DFT-HSE06 run on Ni3Si (Pm-3m, No. 221), arsenic substituting for nickel, 1 in 24 finished: substitution energy = 1.09 eV
MS1 run on Rb2BaSn2Se4 (C2/m), Sb substituting for Se (6-fold site), 1 in 12 (remark: doubtful: it includes the strain energy of another functional's geometry) finished: substitution energy = 1.94 eV
vdW-DF2 run on Sr3Ta4O12 (Im-3, No. 204), calcium substituting for strontium, 1 in 6 (remark: doubtful: it includes the strain energy of another functional's geometry) finished: substitution energy = 0.31 eV
DFT-HSE06 run on ordered InAs0.5Sb0.5 (I-42d, No. 122), phosphorus substituting for arsenic, 1 in 8 (remark: doubtful: it includes the strain energy of another functional's geometry) finished: substitution energy = 0.12 eV
DFT-HSE06 run on monoclinic InNbO4, strontium substituting for niobium, 1 in 4 (remark: doubtful: it includes the strain energy of another functional's geometry) finished: substitution energy = 8.99 eV
DFT-PBEsol run on Ca3RhZn3 (P-1, No. 2), zirconium substituting for calcium (8-fold site), 1 in 12 finished: substitution energy = 0.14 eV
DFT-HSE06 run on Zn5SSe2Te2 (Cm), P substituting for Se (site 1 of 2), 1 in 6 (remark: doubtful: it includes the strain energy of another functional's geometry) finished: substitution energy = 2.26 eV
mBEEF run on chalcopyrite CuInTe2, scandium substituting for copper, 1 in 8 (remark: doubtful: it includes the strain energy of another functional's geometry) finished: substitution energy = -0.60 eV
DFT-r2SCAN run on D022 TaAl3 (I4/mmm, No. 139), iridium substituting for tantalum, 1 in 9 finished: substitution energy = 0.16 eV
vdW-DF-C09 run on cinnabar-type HgSe (P3_221, No. 154), lead substituting for mercury, 1 in 12 (remark: doubtful: it includes the strain energy of another functional's geometry) finished: substitution energy = -0.58 eV
DFT-HSE06 run on Mg3V2O8 (R-3m), P substituting for O (3-fold site), 1 in 32 finished: substitution energy = 6.49 eV
DFT-r2SCAN run on beta-HgS (F-43m, No. 216), tantalum substituting for mercury, 1 in 16 (remark: doubtful: two programs disagree under PBEsol) finished: substitution energy = -0.27 eV
DFT-HSE06 run on ThIrAl (P31m, No. 157), iron substituting for iridium (next to 3 Al and 6 Th), 1 in 9 finished: substitution energy = 3.86 eV
r²SCAN+D3(BJ) run on Sr2Ir4SnSb3 (C222, No. 21), cadmium substituting for antimony (5-fold site), 1 in 9 (remark: doubtful: it includes the strain energy of another functional's geometry) finished: substitution energy = 1.66 eV
optPBE-vdW run on ordered NbAs0.125P0.875 (Amm2, No. 38), bismuth substituting for phosphorus (site 3 of 5), 1 in 14 finished: substitution energy = 3.75 eV
DFT-r2SCAN run on L10 AuCu, platinum substituting for gold, 1 in 16 finished: substitution energy = -0.35 eV
SOGGA11 run on TiMo2 (Fd-3m, No. 227), manganese substituting for molybdenum, 1 in 16 finished: substitution energy = -0.19 eV
DFT-PBEsol run on Ta2GaC MAX phase (P63/mmc), Mo substituting for Ta, 1 in 16 finished: substitution energy = 0.82 eV
r²SCAN+SOC run on ZrTa3Ga2 (Fmm2, No. 42), tin substituting for tantalum (next to 4 Ga, 8 Ta and 3 Zr), 1 in 18 (remark: doubtful: it includes the strain energy of another functional's geometry) finished: substitution energy = 1.12 eV
DFT-HSE06 run on CaPtPdIn (F-43m, No. 216), cadmium substituting for calcium, 1 in 8 finished: substitution energy = 0.61 eV
DFT-PBEsol run on K8Na3Tl13 (R-3m, No. 166), barium substituting for potassium (12-fold site), 1 in 8 finished: substitution energy = -0.60 eV
TM run on Pt2In3 (P-3m1, No. 164), iridium substituting for platinum, 1 in 12 (remark: doubtful: it includes the strain energy of another functional's geometry) finished: substitution energy = 0.70 eV
PET-OMat-S (machine-learned potential) run on ordered Hg0.25Zn0.75S0.75Te0.25 (P3m1, No. 156), selenium substituting for sulfur (next to 3 Hg and 1 Zn), 1 in 12 finished: substitution energy = 0.10 eV
rMS-RPBEl run on ordered GeS0.375Te0.625 (Pm, No. 6), antimony substituting for tellurium (site 1 of 5), 1 in 10 (remark: doubtful: it includes the strain energy of another functional's geometry) finished: substitution energy = 0.59 eV